DFT (r2SCAN) gives monoclinic La8Rh2C in C2/m a bulk modulus K of 20 GPa.
r²SCAN+rVV10 predicts that KLiCa2Cl6 in R3 has an electron band mass of 0.48 m₀.